Relaxed structures from a DFT study of the ligand transfer F* + SiFCl3 → Cl* + SiF2Cl2, which hands Cl to a top Al atom (originally bonded to 3 O and 3 F) on fluorinated α-Al2O3(0001), with 15.3 F per nm²

They can include metastable forms and reference structures, such as a clean host or a free molecule. Learned potentials proposed many of the starting structures, and made any amorphous part.

A slab (42 Al, 3 Cl, 43 F, 42 O and 1 Si atoms), relaxed in r2SCAN+rVV10 with the first 28 atoms held:
131
Lattice="12.5758 0 0 -6.2879 10.891 0 0 0 25" pbc="T T F"
F 10.91 0.639 6
F 1.387 1.123 6.001
F 3.873 1.349 6.001
F 6.419 2.195 6.001
F 9.472 2.679 6
F -0.618 2.905 6
F 1.928 3.751 6
F 4.981 4.235 6
F 7.466 4.461 6
F -2.563 5.307 6
F 0.489 5.791 6
F 2.975 6.017 6
F 5.521 6.863 6
F -4.002 7.347 6
F -1.516 7.573 6
F 1.03 8.419 6.001
F 4.082 8.903 6
F 6.568 9.129 6
F -3.462 9.975 6
F -0.409 10.459 6
F 2.077 10.684 6
Al 5.391 1.038 6.824
Al 0.899 2.593 6.824
Al 8.984 4.149 6.824
Al 4.492 5.705 6.824
Al 0.001 7.261 6.824
Al -4.491 8.817 6.824
Al 3.594 10.373 6.824
Al 2.696 0.519 7.153
Al 10.78 2.075 7.152
Al 6.289 3.631 7.153
Al 1.797 5.186 7.153
Al -2.694 6.742 7.153
Al 5.391 8.298 7.153
Al 0.899 9.854 7.153
O 4.28 0.076 8.066
O 6.778 0.556 8.066
O 9.604 0.924 8.066
O -0.212 1.632 8.065
O 2.287 2.112 8.066
O 5.113 2.48 8.066
O 7.873 3.188 8.066
O 10.371 3.668 8.065
O 0.622 4.036 8.066
O 3.381 4.744 8.066
O 5.88 5.224 8.066
O 8.706 5.591 8.066
O -1.11 6.3 8.066
O 1.388 6.78 8.066
O 4.215 7.147 8.066
O 6.975 7.855 8.066
O -3.103 8.335 8.066
O -0.276 8.703 8.066
O 2.483 9.412 8.065
O 4.982 9.892 8.066
O -4.767 10.259 8.066
Al 0.001 0 8.88
Al 8.085 1.556 8.882
Al 3.594 3.112 8.881
Al -0.898 4.668 8.881
Al 7.187 6.224 8.884
Al 2.696 7.779 8.88
Al -1.795 9.335 8.88
Al 5.39 1.037 9.425
Al 0.899 2.594 9.425
Al 8.983 4.149 9.426
Al 4.493 5.704 9.426
Al 0.001 7.26 9.425
Al -4.491 8.816 9.426
Al 3.593 10.373 9.425
O 8.361 0.113 10.242
O 11.188 0.483 10.242
O 1.112 0.961 10.241
O 3.87 1.668 10.242
O 6.697 2.038 10.242
O 9.197 2.517 10.242
O -0.621 3.224 10.242
O 2.206 3.594 10.242
O 4.705 4.072 10.241
O 7.464 4.78 10.243
O -2.284 5.15 10.24
O 0.215 5.628 10.241
O 2.971 6.336 10.24
O 5.8 6.706 10.242
O 8.298 7.185 10.243
O -1.519 7.892 10.24
O 1.307 8.262 10.242
O 3.807 8.741 10.24
O 6.565 9.449 10.24
O -3.184 9.818 10.241
O -0.684 10.296 10.243
Al 2.695 0.519 11.161
Al 10.78 2.075 11.163
Al 6.288 3.63 11.163
Al 1.798 5.186 11.162
Al -2.694 6.741 11.161
Al 5.389 8.299 11.158
Al 0.9 9.854 11.163
Al -0.001 0.001 11.475
Al 8.085 1.557 11.477
Al 3.594 3.111 11.476
Al -0.897 4.668 11.476
Al 7.187 6.221 11.484
Al 2.695 7.778 11.474
Al -1.796 9.335 11.475
F 7.057 0.4 12.312
F 9.599 1.243 12.311
F -0.486 1.468 12.311
F 2.565 1.956 12.311
F 5.108 2.796 12.31
F 7.599 3.025 12.311
F -1.926 3.513 12.311
F 0.617 4.354 12.311
F 3.108 4.58 12.31
F 6.15 5.067 12.305
F 8.706 5.908 12.308
F -1.381 6.137 12.309
F 1.668 6.624 12.311
F 4.212 7.462 12.304
F 6.702 7.699 12.308
F -2.823 8.179 12.308
F -0.281 9.022 12.311
F 2.211 9.246 12.312
F 5.259 9.736 12.309
F -4.774 10.578 12.308
F -2.284 10.801 12.313
F 7.12 6.287 14.757
Cl -4.333 8.954 15.172
Cl 5.025 8.213 15.427
Si 6.905 7.541 15.686
Cl 7.191 6.949 17.59

A slab (42 Al, 3 Cl, 43 F, 42 O and 1 Si atoms), relaxed in r2SCAN+rVV10 with the first 28 atoms held:
131
Lattice="12.5758 0 0 -6.2879 10.891 0 0 0 25" pbc="T T F"
F 10.91 0.639 6
F 1.387 1.123 6.001
F 3.873 1.349 6.001
F 6.419 2.195 6.001
F 9.472 2.679 6
F -0.618 2.905 6
F 1.928 3.751 6
F 4.981 4.235 6
F 7.466 4.461 6
F -2.563 5.307 6
F 0.489 5.791 6
F 2.975 6.017 6
F 5.521 6.863 6
F -4.002 7.347 6
F -1.516 7.573 6
F 1.03 8.419 6.001
F 4.082 8.903 6
F 6.568 9.129 6
F -3.462 9.975 6
F -0.409 10.459 6
F 2.077 10.684 6
Al 5.391 1.038 6.824
Al 0.899 2.593 6.824
Al 8.984 4.149 6.824
Al 4.492 5.705 6.824
Al 0.001 7.261 6.824
Al -4.491 8.817 6.824
Al 3.594 10.373 6.824
Al 2.696 0.519 7.152
Al 10.78 2.075 7.152
Al 6.289 3.63 7.153
Al 1.797 5.187 7.152
Al -2.694 6.742 7.153
Al 5.39 8.298 7.153
Al 0.899 9.854 7.153
O 4.28 0.076 8.066
O 6.778 0.556 8.066
O 9.605 0.924 8.066
O -0.211 1.632 8.065
O 2.287 2.112 8.066
O 5.113 2.479 8.066
O 7.873 3.188 8.065
O 10.372 3.668 8.066
O 0.622 4.036 8.066
O 3.382 4.744 8.065
O 5.88 5.224 8.066
O 8.707 5.592 8.066
O -1.109 6.3 8.066
O 1.389 6.78 8.066
O 4.216 7.147 8.066
O 6.975 7.855 8.066
O -3.103 8.335 8.066
O -0.276 8.703 8.066
O 2.483 9.411 8.066
O 4.981 9.891 8.065
O -4.767 10.259 8.066
Al 0.001 0 8.88
Al 8.085 1.556 8.881
Al 3.594 3.113 8.88
Al -0.897 4.668 8.883
Al 7.188 6.223 8.881
Al 2.695 7.779 8.881
Al -1.796 9.335 8.881
Al 5.391 1.038 9.426
Al 0.899 2.593 9.425
Al 8.985 4.15 9.426
Al 4.493 5.705 9.425
Al 0.001 7.261 9.426
Al -4.491 8.816 9.425
Al 3.594 10.373 9.426
O 8.362 0.113 10.242
O 11.189 0.483 10.242
O 1.113 0.961 10.241
O 3.87 1.668 10.243
O 6.697 2.038 10.242
O 9.196 2.516 10.241
O -0.62 3.225 10.241
O 2.207 3.594 10.24
O 4.707 4.072 10.24
O 7.464 4.78 10.242
O -2.285 5.151 10.242
O 0.215 5.629 10.242
O 2.972 6.338 10.24
O 5.799 6.706 10.242
O 8.299 7.185 10.242
O -1.519 7.892 10.243
O 1.308 8.262 10.242
O 3.808 8.741 10.242
O 6.565 9.448 10.241
O -3.183 9.817 10.24
O -0.683 10.297 10.242
Al 2.696 0.518 11.16
Al 10.78 2.076 11.163
Al 6.289 3.631 11.163
Al 1.798 5.188 11.159
Al -2.693 6.742 11.164
Al 5.391 8.299 11.162
Al 0.9 9.855 11.163
Al 0.001 0.001 11.475
Al 8.086 1.557 11.476
Al 3.594 3.112 11.475
Al -0.897 4.666 11.481
Al 7.188 6.224 11.476
Al 2.696 7.78 11.476
Al -1.795 9.336 11.476
F 7.057 0.402 12.311
F 9.601 1.241 12.31
F -0.482 1.472 12.308
F 2.561 1.958 12.31
F 5.107 2.799 12.312
F 7.598 3.024 12.311
F -1.934 3.513 12.303
F 0.623 4.351 12.307
F 3.116 4.588 12.301
F 6.158 5.069 12.311
F 8.702 5.91 12.311
F -1.382 6.136 12.312
F 1.668 6.624 12.311
F 4.211 7.466 12.311
F 6.701 7.692 12.311
F -2.824 8.181 12.311
F -0.281 9.023 12.311
F 2.21 9.248 12.311
F 5.262 9.737 12.312
F -4.769 10.57 12.302
F -2.282 10.805 12.31
F -0.495 3.265 14.805
Cl 0.957 0.77 15.282
Cl 2.332 3.786 15.326
Si 0.669 2.717 15.711
Cl 0.115 2.938 17.635

A slab (42 Al, 3 Cl, 43 F, 42 O and 1 Si atoms), relaxed in r2SCAN+rVV10 with the first 28 atoms held:
131
Lattice="12.5758 0 0 -6.2879 10.891 0 0 0 25" pbc="T T F"
F 10.91 0.639 6
F 1.387 1.123 6.001
F 3.873 1.349 6.001
F 6.419 2.195 6.001
F 9.472 2.679 6
F -0.618 2.905 6
F 1.928 3.751 6
F 4.981 4.235 6
F 7.466 4.461 6
F -2.563 5.307 6
F 0.489 5.791 6
F 2.975 6.017 6
F 5.521 6.863 6
F -4.002 7.347 6
F -1.516 7.573 6
F 1.03 8.419 6.001
F 4.082 8.903 6
F 6.568 9.129 6
F -3.462 9.975 6
F -0.409 10.459 6
F 2.077 10.684 6
Al 5.391 1.038 6.824
Al 0.899 2.593 6.824
Al 8.984 4.149 6.824
Al 4.492 5.705 6.824
Al 0.001 7.261 6.824
Al -4.491 8.817 6.824
Al 3.594 10.373 6.824
Al 2.696 0.519 7.153
Al 10.78 2.075 7.153
Al 6.289 3.63 7.153
Al 1.797 5.186 7.153
Al -2.694 6.742 7.153
Al 5.39 8.298 7.153
Al 0.899 9.854 7.153
O 4.28 0.076 8.066
O 6.778 0.556 8.066
O 9.605 0.924 8.066
O -0.212 1.632 8.065
O 2.287 2.112 8.066
O 5.113 2.48 8.066
O 7.873 3.188 8.066
O 10.371 3.668 8.066
O 0.622 4.036 8.066
O 3.382 4.744 8.066
O 5.88 5.224 8.066
O 8.706 5.591 8.066
O -1.11 6.3 8.066
O 1.389 6.78 8.066
O 4.215 7.148 8.066
O 6.975 7.855 8.066
O -3.103 8.335 8.066
O -0.276 8.703 8.066
O 2.483 9.411 8.066
O 4.981 9.891 8.066
O -4.768 10.259 8.066
Al 0.001 0 8.881
Al 8.086 1.556 8.881
Al 3.594 3.112 8.88
Al -0.898 4.668 8.883
Al 7.187 6.223 8.881
Al 2.696 7.779 8.88
Al -1.796 9.335 8.881
Al 5.391 1.037 9.425
Al 0.899 2.594 9.425
Al 8.984 4.149 9.426
Al 4.493 5.705 9.425
Al 0.001 7.261 9.426
Al -4.491 8.816 9.425
Al 3.594 10.373 9.426
O 8.361 0.112 10.242
O 11.188 0.482 10.242
O 1.112 0.961 10.24
O 3.87 1.668 10.242
O 6.696 2.038 10.242
O 9.196 2.516 10.24
O -0.621 3.224 10.241
O 2.206 3.594 10.241
O 4.706 4.072 10.241
O 7.463 4.78 10.242
O -2.285 5.151 10.241
O 0.214 5.629 10.242
O 2.972 6.337 10.24
O 5.799 6.706 10.242
O 8.299 7.184 10.242
O -1.519 7.892 10.242
O 1.307 8.262 10.242
O 3.808 8.741 10.242
O 6.564 9.447 10.241
O -3.183 9.817 10.24
O -0.684 10.296 10.242
Al 2.696 0.518 11.159
Al 10.779 2.075 11.162
Al 6.288 3.63 11.163
Al 1.798 5.188 11.16
Al -2.693 6.741 11.163
Al 5.391 8.298 11.163
Al 0.899 9.854 11.163
Al 0 0 11.476
Al 8.085 1.556 11.476
Al 3.593 3.112 11.476
Al -0.897 4.666 11.48
Al 7.187 6.223 11.476
Al 2.696 7.78 11.476
Al -1.796 9.335 11.476
F 7.056 0.401 12.311
F 9.6 1.241 12.31
F -0.482 1.472 12.308
F 2.56 1.957 12.31
F 5.106 2.799 12.313
F 7.598 3.024 12.311
F -1.936 3.513 12.302
F 0.622 4.352 12.307
F 3.115 4.587 12.302
F 6.158 5.068 12.311
F 8.702 5.91 12.311
F -1.383 6.136 12.312
F 1.668 6.624 12.311
F 4.21 7.466 12.311
F 6.701 7.691 12.311
F -2.824 8.181 12.311
F -0.281 9.022 12.311
F 2.21 9.247 12.311
F 5.262 9.737 12.313
F -4.769 10.569 12.301
F -2.282 10.804 12.31
F -0.485 3.23 14.772
Cl 0.899 0.71 15.307
Cl 2.35 3.69 15.311
Si 0.657 2.671 15.699
Cl 0.091 2.942 17.613

A slab (42 Al, 1 Cl, 41 F and 42 O atoms), relaxed in r2SCAN+rVV10 with the first 28 atoms held:
126
Lattice="12.5758 0 0 -6.2879 10.891 0 0 0 25" pbc="T T F"
F 10.91 0.639 6
F 1.387 1.123 6.001
F 3.873 1.349 6.001
F 6.419 2.195 6.001
F 9.472 2.679 6
F -0.618 2.905 6
F 1.928 3.751 6
F 4.981 4.235 6
F 7.466 4.461 6
F -2.563 5.307 6
F 0.489 5.791 6
F 2.975 6.017 6
F 5.521 6.863 6
F -4.002 7.347 6
F -1.516 7.573 6
F 1.03 8.419 6.001
F 4.082 8.903 6
F 6.568 9.129 6
F -3.462 9.975 6
F -0.409 10.459 6
F 2.077 10.684 6
Al 5.391 1.038 6.824
Al 0.899 2.593 6.824
Al 8.984 4.149 6.824
Al 4.492 5.705 6.824
Al 0.001 7.261 6.824
Al -4.491 8.817 6.824
Al 3.594 10.373 6.824
Al 6.296 3.633 7.149
Al 1.793 5.195 7.144
Al -2.695 6.737 7.144
Al 2.669 0.507 7.158
Al 10.795 2.056 7.166
Al 5.396 8.323 7.164
Al 0.903 9.857 7.15
O 9.574 0.929 8.035
O 2.311 2.135 8.037
O 6.985 7.822 8.037
O 4.27 0.087 8.096
O 6.763 0.559 8.073
O -0.196 1.641 8.079
O 5.108 2.478 8.084
O 7.864 3.188 8.069
O 10.372 3.665 8.072
O 0.637 4.05 8.075
O 3.378 4.761 8.065
O 5.879 5.221 8.065
O 8.713 5.581 8.063
O -1.103 6.298 8.068
O 1.394 6.782 8.074
O 4.215 7.148 8.077
O -3.092 8.318 8.052
O -0.273 8.704 8.069
O 2.47 9.411 8.065
O 4.975 9.895 8.081
O -4.766 10.25 8.081
Al 3.583 3.135 8.807
Al 8.087 1.553 8.874
Al -0.896 4.664 8.88
Al 7.197 6.211 8.873
Al 2.697 7.798 8.884
Al -1.798 9.315 8.867
Al 12.566 -0.001 9.119
Al 5.388 1.033 9.439
Al 0.893 2.593 9.4
Al 8.995 4.14 9.423
Al 4.511 5.748 9.418
Al 0.01 7.256 9.43
Al -4.524 8.779 9.379
Al 3.605 10.391 9.412
O 8.344 0.108 10.237
O 11.123 0.516 10.186
O 1.179 1.034 10.187
O 9.185 2.511 10.242
O -0.607 3.231 10.246
O 4.753 4.098 10.215
O 7.479 4.779 10.245
O -2.281 5.149 10.24
O 5.816 6.716 10.246
O 8.315 7.165 10.228
O 3.81 8.753 10.249
O 6.607 9.392 10.201
O -3.182 9.746 10.209
O 3.823 1.673 10.343
O 6.681 2.04 10.26
O 2.223 3.596 10.277
O 0.219 5.631 10.259
O 2.99 6.319 10.274
O -1.503 7.889 10.253
O 1.315 8.252 10.26
O -0.694 10.299 10.258
Al 2.6 0.385 10.948
Al 10.821 2.005 11.104
Al 5.449 8.398 11.118
Al 6.348 3.637 11.165
Al 1.778 5.197 11.182
Al -2.691 6.742 11.156
Al 0.908 9.851 11.168
Al 3.695 3.218 11.352
Al 8.112 1.543 11.473
Al -0.921 4.648 11.475
Al 7.186 6.253 11.468
Al 2.739 7.784 11.484
Al -1.792 9.346 11.477
F -2.38 10.855 12.238
F 7.074 0.402 12.322
F 9.628 1.215 12.31
F 5.078 2.814 12.322
F 7.606 3.005 12.329
F -1.943 3.479 12.283
F 0.599 4.356 12.33
F 6.172 5.071 12.308
F 8.696 5.928 12.315
F -1.395 6.123 12.317
F 1.727 6.611 12.345
F 4.267 7.52 12.305
F 6.728 7.733 12.312
F -2.824 8.198 12.314
F -0.294 9.055 12.338
F 2.212 9.24 12.326
F -0.466 1.553 12.416
F 3.061 4.455 12.384
F 5.271 9.773 12.417
F -4.713 10.831 12.449
Al -0.013 0.066 13.116
Cl 0.019 0.043 15.177

A molecule (2 Cl, 2 F and 1 Si atoms), relaxed in r2SCAN+rVV10:
5
pbc="F F F"
F -0.173 -0.259 -1.585
Si 0.04 0.033 -0.059
F 1.185 1.096 0.065
Cl -1.652 0.787 0.713
Cl 0.6 -1.657 0.867
